DFT results

## InS (No. 194)
PBEsol results
remark: doubtful
average Fermi velocity: 7.425 10⁵ m/s

## ZrPb3 (No. 139)
PBEsol results
remark: doubtful
average Fermi velocity: 4.917 10⁵ m/s
Drude plasma frequency for light polarized in the basal plane: 4.846 eV